DFT results

When gallium on the silicon site in 3R-CaSi$_{2}$ (1 in 32) is calculated with DFT (PBE) (remark: doubtful: it includes the strain energy of another functional's geometry), the ΔE$_{sub}$ is 0.15 eV.
When C substituting for N in wurtzite GaN [P63mc] (1 in 18) is calculated with DFT (PBE) (remark: doubtful: it includes the strain energy of another functional's geometry), the ΔE$_{sub}$ is 3.38 eV.
When P substituting for Se in Cd2SeTe [R3m] (1 in 7) is calculated with r2SCAN meta-GGA, the ΔE$_{sub}$ is 2.06 eV.
When nitrogen on the oxygen site (site 4 of 5) in LaP$_{3}$O$_{9}$ [No. 20] (1 in 18) is calculated with SevenNet-l3i5 (machine-learned potential), the ΔE$_{sub}$ is 5.28 eV.
We ran DFT (PBE) on selenium on the arsenic site in Al$_{2}$PAs [No. 160] (1 in 13) (remark: doubtful: it includes the strain energy of another functional's geometry) and found that its ΔE$_{sub}$ is 0.23 eV.
When Bi substituting for Si (site 1 of 4) in ZrTiPd2Si4 [Pm] (1 in 16) is calculated with r2SCAN meta-GGA, the ΔE$_{sub}$ is 1.84 eV.
When arsenic on the oxygen site (site 3 of 5) in SiO$_{2}$ [No. 5] (1 in 16) is calculated with r²SCAN+D3(BJ) (remark: doubtful: it includes the strain energy of another functional's geometry), the ΔE$_{sub}$ is 6.15 eV.
When silicon on the gallium site in InGaSc$_{2}$N$_{4}$ [No. 156] (1 in 4) is calculated with DFT (PBE) (remark: doubtful: it includes the strain energy of another functional's geometry), the ΔE$_{sub}$ is -0.07 eV.